Calculated properties

r2SCAN+rVV10 run on hydroxylated wurtzite ZnO(10-10), with 3.0 terminal OH, 3.0 bridging OH and 3.0 H2O per nm², reaction O-H* + WF6 → O-WF5* + HF (first ligand exchange), 1.34 nm² cell (remark: other bonds change too) finished: Bader charge of the reacting H atom at the transition state = 0.72 e, Bader charge of the reacting W atom at the transition state = 3.39 e, Bader charge of the reacting F atom at the transition state = -0.77 e